DFT results

| formula | symmetry | functional | E_hull [meV/atom] | atomisation energy per atom [eV per atom] | ρ [g/cc] | DFT+SOC formation energy [eV per atom] |
|---|---|---|---|---|---|---|
| SnMgRb2Te4 | I-42m, No. 121 | r2SCAN+rVV10 | 0.0 | 3.05 | 4.79 | -0.921 |